Simulation summary

BaLa2Cr2O7 (I4/mmm), at 300 K; r²SCAN+U; lattice contribution to the thermal conductivity parallel to a: 7.6 W m⁻¹ K⁻¹; lattice contribution to the b-axis thermal conductivity: 7.6 W m⁻¹ K⁻¹; c-axis lattice thermal conductivity: 6.3 W m⁻¹ K⁻¹